DFT results

crystal  space group  theory  linear CTE at room temperature (MD, DFT-corrected potential) [ppm/°C]
MnHfF₆  Fm3̄m  PET-OMat corrected by r2SCAN, by classical dynamics at 300 K  -1.5